r2SCAN meta-GGA run on tetragonal Ir1 V7(213) surface in I4/mmm finished: surface energy = 3.21 J/m^2
r2SCAN meta-GGA run on orthorhombic Ge6 Pt11(031) surface in C222 finished: surface energy = 1.07 J/m^2
r²SCAN+rVV10 run on monoclinic Cd4 Cl12 Cs1 Rb3(111) surface in Pm finished: surface energy = 0.36 J/m^2
r2SCAN meta-GGA run on orthorhombic Co1 Mn1 Ti1(101) surface in Cmcm finished: surface energy = 2.33 J/m^2
r2SCAN meta-GGA run on rhombohedral B2 C3 N6(101̄4) surface in R3̄c finished: surface energy = 0.09 J/m^2
r²SCAN+rVV10 run on orthorhombic O2 Te1(101) surface in P2₁2₁2₁ finished: surface energy = 0.66 J/m^2
r²SCAN+rVV10 run on rhombohedral Ag3 Lu1 S6 Sb2(101̄1) surface in R3̄ (remark: may be polar) finished: surface energy = 0.70 J/m^2
r2SCAN meta-GGA run on ZrPt in Cmcm, (010) surface finished: surface energy = 1.73 J/m^2
r2SCAN meta-GGA run on monoclinic Ho1 Li2 Te4 Y1(101) surface in P2/m (remark: may be polar) finished: surface energy = 0.44 J/m^2
r2SCAN meta-GGA run on SrCu2O2 in I41/amd, (100) surface finished: surface energy = 0.74 J/m^2
r2SCAN meta-GGA run on trigonal Nb1 Sn6 Y6 Zr3(21̄1̄2) surface in P312 finished: surface energy = 1.30 J/m^2
r²SCAN+rVV10 run on monoclinic Nb2 O8 W1(100) surface in P2₁/m finished: surface energy = 0.89 J/m^2
r2SCAN meta-GGA run on monoclinic Al3 F11(101̄) surface in P2₁/c finished: surface energy = 1.03 J/m^2
r2SCAN meta-GGA run on tetragonal Al2 As4 Cd1 Ti1(103) surface in I4̄ (remark: may be polar) finished: surface energy = 0.90 J/m^2
r²SCAN+rVV10 run on CaIn2S4 in R-3m, (0001) surface finished: surface energy = 0.13 J/m^2
r2SCAN meta-GGA run on orthorhombic Ga1 Ge2 Zr1(021) surface in Cmcm finished: surface energy = 1.08 J/m^2
GGA-PBEsol run on tetragonal Ca1 Cu3 Ga1(112) surface in I4mm finished: surface energy = 1.02 J/m^2
r2SCAN meta-GGA run on AgScHfSe4 in P4122, (111) surface finished: surface energy = 0.63 J/m^2
r2SCAN meta-GGA run on triclinic Mg4 N4 Zr1(010) surface in P1̄ finished: surface energy = 1.46 J/m^2
r²SCAN+rVV10 run on monoclinic Pb2 Te3(110) surface in C2/c (remark: perhaps lowered by a distortion) finished: surface energy = 0.38 J/m^2
r2SCAN meta-GGA run on trigonal Ir2 O6 Sr1(21̄1̄4) surface in P3̄1m finished: surface energy = 0.92 J/m^2
r2SCAN meta-GGA run on C14 W₂Co₃Si(101̄3) surface finished: surface energy = 2.99 J/m^2
r²SCAN+rVV10 run on trigonal Cd1 Te3(101̄1) surface in P3̄m1 (remark: perhaps lowered by a distortion) finished: surface energy = 0.10 J/m^2
r2SCAN meta-GGA run on monoclinic Cd2 F9 H6 N3 Zn4(013) surface in P2₁ finished: surface energy = 0.31 J/m^2
r2SCAN meta-GGA run on Mg2MoO5 in C2/m, (201) surface finished: surface energy = 0.56 J/m^2
r²SCAN+rVV10 run on trigonal Ge2 Te3(0001) surface in P3̄1m finished: surface energy = 0.18 J/m^2
r2SCAN meta-GGA run on tetragonal Be3 Cu1(103) surface in P4̄m2 finished: surface energy = 2.34 J/m^2
r2SCAN meta-GGA run on rhombohedral Ni1 Pt2(0001) surface in R3̄m finished: surface energy = 1.10 J/m^2
r2SCAN meta-GGA run on BaPtIn2 in Cmcm, (130) surface finished: surface energy = 0.68 J/m^2
r²SCAN+rVV10 run on hexagonal Ba2 Ge3 Ru1(213̄0) surface in P6̄2m finished: surface energy = 0.81 J/m^2
r²SCAN+rVV10 run on monoclinic Cs2 Pb1 Se2(111) surface in P2₁/c (remark: perhaps lowered by a distortion) finished: surface energy = 0.24 J/m^2
r2SCAN meta-GGA run on trigonal Bi1 Na1 S2 Y2(0001) surface in P3̄m1 (remark: may be polar) finished: surface energy = 0.78 J/m^2